First-principles data

Q: What does r2SCAN+rVV10 give for a surface Ni atom (bonded to 5 Si, and to Al of the adsorbate; 0.1 Å below the adsorbate-free surface's top heavy atom) beside intact adsorbed AlMe2Cl on bare NiSi(010), in the setting Pnma, whose b is the shortest axis (coverage 0.89 per nm²) (remark: the thin slab distorts; the surface is metastable, as it has a lower form; at best metastable, as a reacted form is lower)?
A: The length of the shortest nickel–silicon bond is 2.27 Å, the longest Ni–Si bond length is 2.57 Å and the r(Ni_surf–Al_ads) is 2.43 Å.